DFT results

compound	case	functional	remark	result
wurtzite AlN alloyed with Ca and Zr at 4.17% and 4.17% of the cation sites, respectively	zero stress, single Al44Ca2Zr2N48 SQS, monodomain state	DFT (r2SCAN)	not checked against measurements	piezoelectric constant e33 1.68 C/m²; piezoelectric constant e31 -0.60 C/m²; piezoelectric constant e15 -0.32 C/m²; piezoelectric constant e31,f of a clamped film -1.18 C/m²
wurtzite Al0.75Sc0.25N with 8.33% B on the cation sublattice	(0001) film, equibiaxial strain +3%, one SQS realization (Al32Sc12B4N48), single polarization domain	DFT (LDA)	not checked against measurements	piezoelectric constant e33 3.62 C/m²; piezoelectric constant e31 -0.56 C/m²; piezoelectric constant e15 -0.08 C/m²; piezoelectric constant e31,f of a clamped film -3.43 C/m²
polar o-HfO2 co-doped with cation-site Ta (6.25%) and anion-site N (3.12%)	σ = 0, Hf30Ta2O62N2 SQS (one configuration), monodomain, direction 1 = longest axis, direction 3 = +P defined from the fluorite structure	r²SCAN+rVV10	not checked against measurements	piezoelectric constant e33 -1.35 C/m²; piezoelectric constant e31 -1.82 C/m²; piezoelectric constant e32 -1.56 C/m²; piezoelectric constant e15 -0.30 C/m²; piezoelectric constant e24 0.69 C/m²
Al,Ge-codoped polar orthorhombic (Pca2_1) Hf0.5Zr0.5O2 with Al on 12.5% and Ge on 6.25% of the cation sites and compensating vacancies on 3.12% of the O sites	σ = 0, Hf13Zr13Al4Ge2O62 SQS (one configuration), monodomain, direction 1 = longest axis, direction 3 = +P defined from the fluorite structure	r²SCAN+rVV10	not checked against measurements; the polar phase is strongly distorted	piezoelectric constant e33 -1.71 C/m²; piezoelectric constant e31 -1.83 C/m²; piezoelectric constant e32 -1.34 C/m²; piezoelectric constant e15 -0.32 C/m²; piezoelectric constant e24 0.27 C/m²
polar orthorhombic (Pca21) ZrO2 with Sr on 3.12% of the cation sites and compensating vacancies on 1.56% of the O sites	(001) film at -1% biaxial strain, one quasi-random Zr31SrO63 cell, single domain, axis 1 the long one and 3 along the polarization as counted from fluorite	DFT (PBEsol)	not checked against measurements	piezoelectric constant e33 -1.22 C/m²; piezoelectric constant e31 -0.96 C/m²; piezoelectric constant e32 -1.86 C/m²; piezoelectric constant e15 -0.13 C/m²; piezoelectric constant e24 0.75 C/m²
wurtzite GaN with 8.33% Sc on the cation sublattice	(0001) film, equibiaxial strain -1%, one SQS realization (Ga44Sc4N48), single polarization domain	DFT (r2SCAN)	not checked against measurements	piezoelectric constant e33 0.76 C/m²; piezoelectric constant e31 -0.52 C/m²; piezoelectric constant e15 -0.33 C/m²; piezoelectric constant e31,f of a clamped film -0.74 C/m²
polar orthorhombic (Pca21) ZrO2 with Y on 6.25% of the cation sites and compensating vacancies on 1.56% of the O sites	(001) film at -1% biaxial strain, one quasi-random Zr30Y2O63 cell, single domain, axis 1 the long one and 3 along the polarization as counted from fluorite	DFT (r2SCAN)	not checked against measurements	piezoelectric constant e33 -0.99 C/m²; piezoelectric constant e31 -0.97 C/m²; piezoelectric constant e32 -1.73 C/m²; piezoelectric constant e15 -0.11 C/m²; piezoelectric constant e24 0.78 C/m²
wurtzite AlN with 50% Ga on the cation sublattice	zero stress, single Al24Ga24N48 SQS, monodomain state	DFT (LDA)	not checked against measurements	piezoelectric constant e33 1.15 C/m²; piezoelectric constant e31 -0.55 C/m²; piezoelectric constant e15 -0.36 C/m²; piezoelectric constant e31,f of a clamped film -0.85 C/m²
polar o-ZrO2 with 6.25% of the cations replaced by B and 1.56% of the O sites left vacant as compensation	σ = 0, Zr30B2O63 SQS (one configuration), monodomain, direction 1 = longest axis, direction 3 = +P defined from the fluorite structure	DFT (PBEsol)	not checked against measurements	piezoelectric constant e33 -0.61 C/m²; piezoelectric constant e31 -0.94 C/m²; piezoelectric constant e32 -1.29 C/m²; piezoelectric constant e15 -0.16 C/m²; piezoelectric constant e24 0.67 C/m²
wurtzite GaN with Ca on 16.7% of the cation sites and Ti on 16.7% of the cation sites	(0001) film at 0% biaxial strain, one quasi-random Ga32Ca8Ti8N48 cell, single domain	r²SCAN+rVV10	not checked against measurements	piezoelectric constant e33 1.16 C/m²; piezoelectric constant e31 -0.47 C/m²; piezoelectric constant e15 -0.27 C/m²; piezoelectric constant e31,f of a clamped film -1.00 C/m²
wurtzite AlN alloyed with Zn and Si at 8.33% and 8.33% of the cation sites, respectively	(0001) film, equibiaxial strain +1%, one SQS realization (Al40Zn4Si4N48), single polarization domain	DFT (r2SCAN)	not checked against measurements	piezoelectric constant e33 1.53 C/m²; piezoelectric constant e31 -0.48 C/m²; piezoelectric constant e15 -0.23 C/m²; piezoelectric constant e31,f of a clamped film -0.93 C/m²
polar o-ZrO2 with 3.12% of the cations replaced by Be and 1.56% of the O sites left vacant as compensation	(001) layer strained biaxially by 0%, random alloy modelled by a single Zr31BeO63 SQS, no domain walls, long axis as 1 and polarization direction as 3, fluorite taken as the nonpolar reference	r²SCAN+rVV10	not checked against measurements	piezoelectric constant e33 -2.40 C/m²; piezoelectric constant e31 -1.44 C/m²; piezoelectric constant e32 -2.29 C/m²; piezoelectric constant e15 0.03 C/m²; piezoelectric constant e24 0.76 C/m²
wurtzite Al0.75Sc0.25N with O on 6.25% of the anion sites and compensating vacancies on 2.08% of the cation sites	(0001) film at -2% biaxial strain, one quasi-random Al35Sc12N45O3 cell, single domain	DFT (PBEsol)	not checked against measurements	piezoelectric constant e33 1.63 C/m²; piezoelectric constant e31 -0.76 C/m²; piezoelectric constant e15 -0.41 C/m²; piezoelectric constant e31,f of a clamped film -1.49 C/m²
polar orthorhombic (Pca21) ZrO2 with Y on 6.25% of the cation sites, Ti on 3.12% of the cation sites and compensating vacancies on 1.56% of the O sites	stress-free, one quasi-random Zr29Y2TiO63 cell, single domain, axis 1 the long one and 3 along the polarization as counted from fluorite	DFT (LDA)	not checked against measurements; functionals disagree widely	piezoelectric constant e33 -1.52 C/m²
layer-ordered wurtzite GaN with Sc on 33.3% of cation sites, all in every second (0001) cation layer	relaxed lattice, Ga32Sc16N48 simulation cell, single ferroelectric domain	hybrid DFT (HSE06)	not checked against measurements	piezoelectric constant e33 1.27 C/m²; piezoelectric constant e31 -0.41 C/m²; piezoelectric constant e15 -0.29 C/m²; piezoelectric constant e31,f of a clamped film -0.97 C/m²
wurtzite ZnO with 25% Be on the cation sublattice	(0001) film, equibiaxial strain -3%, one SQS realization (Zn36Be12O48), single polarization domain	r²SCAN+rVV10	not checked against measurements; functionals disagree widely	piezoelectric constant e33 0.44 C/m²
wurtzite Al0.67Sc0.33N with 16.7% La on the cation sublattice	(0001) film, equibiaxial strain +1%, one SQS realization (Al24Sc16La8N48), single polarization domain	DFT (LDA)	not checked against measurements	piezoelectric constant e33 2.56 C/m²; piezoelectric constant e31 -0.71 C/m²; piezoelectric constant e15 -0.46 C/m²; piezoelectric constant e31,f of a clamped film -2.41 C/m²
ZrO2:Si (Pca2₁, Si on 3.12% of cation sites)	σ = 0, Zr31SiO64 SQS (one configuration), monodomain, direction 1 = longest axis, direction 3 = +P defined from the fluorite structure	DFT (PBEsol)	not checked against measurements	piezoelectric constant e33 -1.66 C/m²; piezoelectric constant e31 -1.85 C/m²; piezoelectric constant e32 -1.84 C/m²; piezoelectric constant e15 -0.37 C/m²; piezoelectric constant e24 1.20 C/m²
wurtzite AlN with Sc on 8.33% of the cation sites	(0001) film at -3% biaxial strain, one quasi-random Al44Sc4N48 cell, single domain	DFT (r2SCAN)	not checked against measurements	piezoelectric constant e33 1.06 C/m²; piezoelectric constant e31 -0.76 C/m²; piezoelectric constant e15 -0.51 C/m²; piezoelectric constant e31,f of a clamped film -1.07 C/m²
polar orthorhombic HfO2 (space group Pca2₁)	(001)-oriented film, ε = -1% (biaxial), monodomain, x1 along the long cell axis, x3 along P referenced to fluorite	DFT (r2SCAN)	not checked against measurements	piezoelectric constant e33 -0.96 C/m²; piezoelectric constant e31 -1.36 C/m²; piezoelectric constant e32 -1.41 C/m²; piezoelectric constant e15 -0.16 C/m²; piezoelectric constant e24 0.71 C/m²
polar o-ZrO2 co-doped with cation-site La (12.5%) and anion-site F (6.25%)	σ = 0, Zr28La4O60F4 SQS (one configuration), monodomain, direction 1 = longest axis, direction 3 = +P defined from the fluorite structure	DFT (PBEsol)	not checked against measurements	piezoelectric constant e33 -1.29 C/m²; piezoelectric constant e31 -1.49 C/m²; piezoelectric constant e32 -1.32 C/m²; piezoelectric constant e15 -0.21 C/m²; piezoelectric constant e24 0.64 C/m²
polar orthorhombic (Pca21) ZrO2 with Sr on 3.12% of the cation sites and Mo on 3.12% of the cation sites	stress-free, one quasi-random Zr30SrMoO64 cell, single domain, axis 1 the long one and 3 along the polarization as counted from fluorite	DFT (r2SCAN)	not checked against measurements	piezoelectric constant e33 -2.29 C/m²; piezoelectric constant e31 -3.77 C/m²; piezoelectric constant e32 -2.65 C/m²; piezoelectric constant e15 -0.49 C/m²; piezoelectric constant e24 0.75 C/m²
polar o-Hf0.5Zr0.5O2 with 6.25% of the cations replaced by Eu and 1.56% of the O sites left vacant as compensation	σ = 0, Hf15Zr15Eu2O63 SQS (one configuration), monodomain, direction 1 = longest axis, direction 3 = +P defined from the fluorite structure	hybrid DFT (HSE06)	not checked against measurements	piezoelectric constant e33 -1.30 C/m²; piezoelectric constant e31 -1.70 C/m²; piezoelectric constant e32 -1.55 C/m²; piezoelectric constant e15 -0.29 C/m²; piezoelectric constant e24 0.56 C/m²
wurtzite Al0.75Sc0.25N:Hf with 6.25% cation-site substitution and 2.08% of cation sites vacant for charge compensation	(0001) film, equibiaxial strain -2%, one SQS realization (Al32Sc12Hf3N48), single polarization domain	r²SCAN+rVV10	not checked against measurements	piezoelectric constant e33 2.25 C/m²; piezoelectric constant e31 -0.74 C/m²; piezoelectric constant e15 -0.36 C/m²; piezoelectric constant e31,f of a clamped film -1.94 C/m²